Computed values

HSE06 (relaxed in HSE06) gives interstitial O in amorphous In-Ga-Zn oxide (In:Ga:Zn = 3:2:1) (at a site where it rests at charge 0 as a peroxide ion, with O bonded to In at 2.13 Å, In at 2.27 Å, and O bonded to In at 2.23 Å, In at 2.25 Å, In at 2.34 Å) (remark: a learned potential made the glass; not checked against measurements, and a related check on crystals missed; one site in one model) an E_CBM - E(0/1−) of 0.70 eV, an E_CBM - E(1−/2−) of 1.35 eV, an E(0/2−) - E_VBM of 1.49 eV, an E(0/1−) - E_VBM of 1.82 eV and an E(1−/2−) - E_VBM of 1.17 eV.
PBE0-D3(BJ)//ωB97X-D3(BJ) gives the gas-phase ion-pair formation e⁻ + c-C4F8 → c-C4F7⁺ + F⁻ + e⁻ (parent molecule: octafluorocyclobutane) (remark: not checked against measurements) a thermochemical threshold Eth(0 K) of 11.64 eV.
ωB97M-V//ωB97X-D3(BJ) gives gas-phase elimination of the SiH3O⁻ anion from SnCl3(OSiH3)⁻ to leave SnCl3 (remark: not checked against measurements) a ΔE_diss(0 K) of 3.02 eV.
DD-RSH-CAM gives Sn on S's site in 2H-WS2 in P63/mmc a zero-phonon line energy E_ZPL for capture of an electron by the defect with charge 0 of 0.95 eV, a reorganisation energy λ for electron capture by a centre of charge 0 of 0.14 eV, a mean phonon energy ħω for electron capture at q = 0 of 22 meV, a lower bound to the Huang-Rhys S factor for electron capture at a centre in charge state 0 of 6.6, a classical barrier for electron capture by multiphonon emission at a center of charge 0 of 1.12 eV and a luminescence band maximum for radiative capture of an electron by the defect with charge 0 of 0.81 eV.
transition-state theory with Eckart tunneling on PBE0-D3(BJ)//ωB97X-D3(BJ) gives the reaction of Ta(CH3)3Cl2 with SiH4 to form Ta(SiH3)(CH3)3Cl and HCl in the gas phase (remark: not checked against measurements) a base-10 logarithm of the limiting high-pressure rate constant k∞ in cm³ molecule⁻¹ s⁻¹ at 100 °C of -37.4, a base-10 logarithm of the limiting high-pressure rate constant k∞ in cm³ molecule⁻¹ s⁻¹ at 200 °C of -32.1, a base-10 logarithm of the limiting high-pressure rate constant k∞ in cm³ molecule⁻¹ s⁻¹ at 300 °C of -28.6 and a base-10 logarithm of the limiting high-pressure rate constant k∞ in cm³ molecule⁻¹ s⁻¹ at 400 °C of -26.1.
transition-state theory on ωB97M-V//r2SCAN+rVV10 predicts that the reaction O-H* + Mo(NtBu)2(NMe2)2 → O-Mo(NtBu)2(NMe2)* + HNMe2 (Mo(NtBu)2(NMe2)2 = bis(tert-butylimido)bis(dimethylamido)molybdenum) on amorphous Ta2O5 with 4.7 OH per 100 Å² of surface (surface cell area 1.27 nm², p = 10 Pa) (remark: r2SCAN+rVV10 missed its lab check on sticking probabilities; a lower, reacted state exists; an upper limit; no saddle was found; one patch of a glass that a learned potential made; the slab has a lower form) has a log10 of the reaction probability at 250 °C of 0.0.
rev-vdW-DF2//r2SCAN+rVV10 gives the reaction O-H* + MoCl5 → O-MoCl4* + HCl at a full inhibitor layer of (dimethylamino)trimethylsilane (bound by SiMe3(NMe2) + H* → SiC3H9* + C2H7N; 2.8 per nm²), less one molecule per cell, on amorphous SiO2 with 4.1 OH per 100 Å² of surface (in-plane cell area 1.45 nm²) (remark: not checked against measurements; one patch of a glass that a learned potential made; the slab has a lower form) a ΔE‡ relative to the separated reactants of 0.41 eV, an activation barrier relative to the adsorbed state of 0.98 eV, an ETS(inhibited) − ETS(uninhibited), each at its best site of 0.72 eV and a reaction energy between isolated reactants and isolated products of 0.32 eV.
scalar-relativistic r2SCAN gives a free pair of neutral rubidium and lutetium atoms (state: lowest found, energy reference: free atoms) (remark: not checked against measurements) an interatomic potential at 1.4 Å of 44.53 eV, an interatomic potential at 1.5 Å of 31.21 eV, an interatomic potential at 1.6 Å of 22.13 eV, an interatomic potential at 1.8 Å of 11.38 eV, an interatomic potential at 2 Å of 5.995 eV and an interatomic potential at 2.2 Å of 3.164 eV.